An O atom (bonded to 2 In and 1 Ga; 3.75 Å from the defect) at interstitial H (charge +1; as a hydroxyl; nearest metals In at 2.4 Å, In at 2.4 Å, In at 2.7 Å, Ga at 2.7 Å and Ga at 2.9 Å) in a-InGaO (In:Ga = 2:1) was studied in LAK on r2SCAN geometries (remark: such values missed their lab check; a learned potential made the glass), where its ¹⁷O QCC (C_Q) equals 3.53 MHz.